Compound  Symmetry  Functional  ΔHf [eV per atom]
PbLi2Cl4  I4/mmm, tetragonal  r²SCAN+rVV10  -1.7
Au2MgLu  Fm-3m, cubic  r2SCAN  -0.8
TcCoLi2O4  Cm, monoclinic  r²SCAN+U  -1.8
BiGdO2Br2  P4mm, tetragonal  r²SCAN+rVV10  -2.3
Th2SbON  I-4m2, tetragonal  r²SCANh  -2.5
BaMoB2O6  P-1, triclinic  r²SCAN+U  -2.7
BiZnBaAs  I4/mmm, tetragonal  r2SCAN  -0.8
Cu2LaO4  I41/a, tetragonal  r2SCAN  -1.9
1144-type Fe4CaCsAs4  -  r2SCAN  -0.5
NiCs3O4  Pnma, orthorhombic  r²SCAN+U  -1.1
BiTl3I6  C2/m, monoclinic  r²SCAN+rVV10  -0.6
SnLa3Na3Ge2  Pmc21, orthorhombic  r2SCAN  -0.6